Task: estimate the r²SCAN+rVV10 result for KAgPuCl5 (space group #15).
Answer: CBM effective mass 17.00 m_e